MACE-MPA-0 (machine-learned potential) predicts that SnGeSi2O8 (Pm, No. 6) has a lowest optical phonon frequency at Γ (imaginary shown as negative) of 152.3 cm-1. PET-OMat-S (machine-learned potential) gives CoNiHf3Si4 (Cm, No. 8) a lowest optical phonon frequency at Γ (imaginary shown as negative) of 83.86 cm-1. DFT (PBEsol) predicts that Pd4Ag2MgZn (P4/mmm, No. 123) has a lowest optical phonon frequency at Γ (imaginary shown as negative) of 97.70 cm-1. PET-OMAD-S (machine-learned potential) gives Cu2HgGeSeS2Te (Cm) a lowest optical phonon frequency at Γ (imaginary shown as negative) of 32.82 cm-1. PET-OMAD-S (machine-learned potential) predicts that ZnSc3AsTe4 (P1) has a lowest optical phonon frequency at Γ (imaginary shown as negative) of 26.69 cm-1. DFT (r2SCAN) predicts that K2NbVS4 (P-6m2) has a lowest optical phonon frequency at Γ (imaginary shown as negative) of 57.90 cm-1. DFT (PBEsol) gives ScCa2TaO6 (Fm-3m, No. 225) a lowest optical phonon frequency at Γ (imaginary shown as negative) of -228.8 cm-1, a mean electronic dielectric constant ε∞ of 4.791, a static refractive index n(0) averaged over directions of 2.189 and a signed birefringence (nε − nω) of 0.000. BEEF-vdW gives Cu3IrCd8 (Pm-3m) a lowest optical phonon frequency at Γ (imaginary shown as negative) of 57.20 cm-1. WC predicts that YAgCuPb (F-43m, No. 216) has a lowest optical phonon frequency at Γ (imaginary shown as negative) of 102.4 cm-1. r²SCAN+D3(BJ) predicts that C5H5NO3S (P21/c) (at 4 GPa) has a lowest optical phonon frequency at Γ (imaginary shown as negative) of 35.72 cm-1. PET-MAD-S 1.6 (machine-learned potential) gives NaBrF6 (R-3m, No. 166) a lowest optical phonon frequency at Γ (imaginary shown as negative) of -47.01 cm-1. r²SCAN+D3(BJ) predicts that C2H8IN (C2/m, No. 12) has a lowest optical phonon frequency at Γ (imaginary shown as negative) of 40.43 cm-1.